First-principles data

r2SCAN run on anatase titanium dioxide, interstitial H (H_{i}), charge +1, Cs symmetry, atom: the defect's H, with 1 O as neighbours finished: H···O distance to the nearest acceptor that the O–H bond points toward = 2.11 angstrom, O···O distance to the nearest acceptor that the O–H bond points toward = 2.6 angstrom, ∠O–H···O (nearest acceptor faced by O–H) = 109 deg
r2SCAN run on hexagonal lanthanum oxide in P-3m1, complex of interstitial H and interstitial H (H_{i}–H_{i}), charge +2, at a 4-fold site of O, C1 but nearly Cs symmetry, atom: one of the defect's two H, with 1 O and 3 La as neighbours finished: H···O distance to the nearest acceptor that the O–H bond points toward = 1.68 angstrom, O···O distance to the nearest acceptor that the O–H bond points toward = 2.66 angstrom, ∠O–H···O (nearest acceptor faced by O–H) = 178 deg
r2SCAN run on monoclinic zirconia in P21/c, complex of Zr-site Al and interstitial H (Al_{Zr}–H_{i}), charge 0, C1 symmetry, atom: the defect's H, with 1 O as neighbours finished: H···O distance to the nearest acceptor that the O–H bond points toward = 2.1 angstrom, O···O distance to the nearest acceptor that the O–H bond points toward = 2.62 angstrom, ∠O–H···O (nearest acceptor faced by O–H) = 112 deg
PBEsol at r²SCAN's lattice run on bixbyite indium oxide in Ia-3, complex of O-site N and interstitial H (N_{O}–H_{i}), C1-symmetric defect with net charge 0 finished: H...O separation between the hydrogen of the defect and the closest acceptor it points towards = 1.97 angstrom, N-H bond distance at the defect site = 1.042 angstrom
PBEsol at r²SCAN's lattice run on hafnon (hafnium silicate), complex of O-site N and interstitial H (N_{O}–H_{i}), C1-symmetric defect with net charge +2 finished: H...O separation between the hydrogen of the defect and the closest acceptor it points towards = 1.938 angstrom, N-H bond distance at the defect site = 1.048 angstrom
r2SCAN run on α-Al2O3 in R-3c, N on O's site next to interstitial H, charge +1, C1 symmetry finished: H...O separation between the hydrogen of the defect and the closest acceptor it points towards = 1.857 angstrom, N-H bond distance at the defect site = 1.028 angstrom, total spin magnetic moment = 1 μB
r2SCAN run on monoclinic HZO (HfZrO4) in Pc, complex of Hf-site La and interstitial H (La_{Hf}–H_{i}), polar orthorhombic phase, Hf and Zr in alternate (001) planes, charge 0, C1 symmetry, atom: the defect's H, with 1 O, 1 Zr, 1 Hf and 1 La as neighbours finished: H···O distance to the nearest acceptor that the O–H bond points toward = 1.93 angstrom, O···O distance to the nearest acceptor that the O–H bond points toward = 2.65 angstrom, ∠O–H···O (nearest acceptor faced by O–H) = 129 deg
RPBE at r²SCAN's lattice run on baddeleyite-type hafnium oxide, complex of O-site N and interstitial H (N_{O}–H_{i}), q = 0, 3-coordinate O site, point group C1 finished: H...O separation between the hydrogen of the defect and the closest acceptor it points towards = 2.146 angstrom, N-H bond distance at the defect site = 1.028 angstrom